| Compound | Case | Functional | Remark | E$_{IS}$ − E(DB⁰) − E(H$_2$, gas) [eV] | Apparent activation energy relative to the separated neutral dangling bond and gas-phase H$_2$ [eV] | ΔE$_{rxn}$ (separated reactants → separated products) [eV] |
|---|---|---|---|---|---|---|
| Ga dangling bond back-bonded to three N atoms near the Al$_2$SiO$_5$/GaN(0001) interface | 0.9 Å into the GaN from interface 1, the Ga face, (0001), of GaN against Al2SiO5, total charge 0, reaction: Ga• + H2 → Ga-H + H | r²SCAN | one path at one site in one model; the released atom ends up bonded, not free; not checked against measurements | 1.03 | 1.64 | 1.51 |